DFT results

* adsorbate-free C54-TiSi₂(001) with respect to amorphous SiO₂ with 4.1 surface OH groups/nm², initial uptake of tricarbonyl(trimethylenemethane)ruthenium after the inhibitor butylphosphonic acid (100 Pa; a full layer wherever it stays), P_prec = 10 Pa: transition-state theory on r2SCAN+rVV10 (no better than guessing on published processes) (remark: this method missed its lab check on sticking probabilities; first steps on ideal surfaces, not a film's selectivity; one patch of a glass that a learned potential made; the reference surface relaxed to a lower form; the slab has a lower form; this approach missed its lab check on selectivity; uptake on SiO2 may be too high; uptake on TiSi2(001) may be too low) decimal log of the ratio of uptake rates on TiSi₂(001) and on SiO₂ at 150 °C -4.8, decimal log of the ratio of uptake rates on TiSi₂(001) and on SiO₂ at 250 °C -4.0, decimal log of the ratio of uptake rates on TiSi₂(001) and on SiO₂ at 350 °C -3.4